| formula | case | theory | remark | result |
|---|---|---|---|---|
| clean (110) surface of molybdenum | MoCl5 adsorbed on a full inhibitor layer of FC6H4NH2 (bound by FC6H4NH2 → C6H5NF* + ½ H2; 2.6 per nm²), supercell area of 1.54 nm² | r²SCAN+rVV10 | the adsorbed precursor is ionized, so this holds only at about one per cell | d(Cl_mol···H_inh), shortest 2.49 angstrom; h(Mo) of the precursor above the uppermost heavy atom of the unperturbed layer 1.3 angstrom; net Bader charge of the adsorbed molecule -0.86 e |
| bare W(110) | WCl5 adsorbed on a full inhibitor layer of aniline (bound by aniline → C6H6N* + ½ H2; 2.7 per nm²), 1.48 nm² cell | r²SCAN+rVV10 | the adsorbed precursor is ionized, so this holds only at about one per cell | d(Cl_mol···H_inh), shortest 2.38 angstrom; h(W) of the precursor above the uppermost heavy atom of the unperturbed layer 1.0 angstrom; net Bader charge of the adsorbed molecule -0.77 e |
| amorphous Al₂O₃ slab terminated by 7.2 F per nm² | MoCl5 adsorbed on a full inhibitor layer of aniline (bound by aniline → aniline*; 0.9 per nm²), supercell area of 1.11 nm² | r²SCAN+rVV10 | one patch of a glass that a learned potential made; the slab has a lower form | d(Cl_mol···H_inh), shortest 2.47 angstrom; nearest-neighbor distance from the molecule's Mo to surface F 2.20 angstrom; h(Mo) of the precursor above the uppermost heavy atom of the unperturbed layer 0.5 angstrom; net Bader charge of the adsorbed molecule -0.04 e |
| clean TiN(100) | Si2Cl6 adsorbed on a full inhibitor layer of butanethiol (bound by BuSH → C4H9S* + ½ H2; 5.6 per nm²), less one molecule per cell,, supercell area of 1.78 nm² | r²SCAN+rVV10 | the reference layer relaxed to a lower form | d(Cl_mol···H_inh), shortest 2.87 angstrom; h(Si) of the precursor above the uppermost heavy atom of the unperturbed layer 3.1 angstrom; net Bader charge of the adsorbed molecule 0.01 e |
| clean (111) face of CoSi₂ exposing a Si-Co-Si triple layer | HfCl4 adsorbed on a full inhibitor layer of aniline (bound by aniline → C6H6N* + H*; 3.6 per nm²), supercell area of 1.10 nm² | r²SCAN+rVV10 | - | d(Cl_mol···H_inh), shortest 2.59 angstrom; d(Hf_mol···C_inh), shortest 2.68 angstrom; h(Hf) of the precursor above the uppermost heavy atom of the unperturbed layer 0.8 angstrom; net Bader charge of the adsorbed molecule -0.10 e |
| amorphous HfO2 with 6.7 OH per nm² | HfCl4 adsorbed on a full inhibitor layer of butanoic acid (bound by nPrCOOH + OH* → C4H7O2* + H2O; 5.0 per nm²), 1.19 nm² cell | r²SCAN+rVV10 | one patch of a glass that a learned potential made | d(Cl_mol···H_inh), shortest 2.82 angstrom; h(Hf) of the precursor above the uppermost heavy atom of the unperturbed layer 1.0 angstrom |
| clean NiAl(110) | MoCl5 adsorbed on a full inhibitor layer of butanethiol (bound by BuSH → C4H9S* + ½ H2; 6.5 per nm²), less one molecule per cell,, supercell area of 0.92 nm² | r²SCAN+rVV10 | the adsorbed precursor is ionized, so this holds only at about one per cell; the reference layer relaxed to a lower form | d(Cl_mol···H_inh), shortest 2.67 angstrom; h(Mo) of the precursor above the uppermost heavy atom of the unperturbed layer 1.8 angstrom; net Bader charge of the adsorbed molecule -0.64 e |
| clean (100) surface of copper | MoCl5 adsorbed on a full inhibitor layer of butanethiol (bound by BuSH → C4H9S* + ½ H2; 5.9 per nm²), less one molecule per cell,, supercell area of 1.01 nm² | r²SCAN+rVV10 | it binds more strongly between the inhibitors; the adsorbed precursor is ionized, so this holds only at about one per cell; the reference layer relaxed to a lower form | d(Cl_mol···H_inh), shortest 2.67 angstrom; h(Mo) of the precursor above the uppermost heavy atom of the unperturbed layer 0.9 angstrom; net Bader charge of the adsorbed molecule -0.70 e |